DFT results

| formula | space group | case | method | theoretical band gap [eV] |
|---|---|---|---|---|
| B2PAs | #160 | +2.4% biaxial strain in (10-10), no Poisson relaxation | r2SCAN-L | 1.09 |